TaRuAl (I4mm)
functional: GGA-PBEsol
mean atomic volume: 15.0 A^3/atom

triclinic Cs2Sb2STe3 (P1)
functional: GGA-PBEsol
mean atomic volume: 41.7 A^3/atom

rhombohedral LuAgSSe (R-3m), +3% (11-20) biaxial strain
functional: r2SCAN+D3(BJ)
mean atomic volume: 22.5 A^3/atom

hexagonal LaCu2Ni3 (P6/mmm)
functional: HSEsol
mean atomic volume: 14.1 A^3/atom